[LDA] TiTaSi2 (R-3m), (11-20) surface, 7.2 Å film (remark: doubtful: it includes the strain energy of another functional's geometry): surface energy = 2.17 J/m²
[PBE+D3] KNa2Cl3 (010) surface (Immm), slab thickness = 11.8 Å (remark: doubtful: it includes the strain energy of another functional's geometry): surface energy = 0.25 J/m²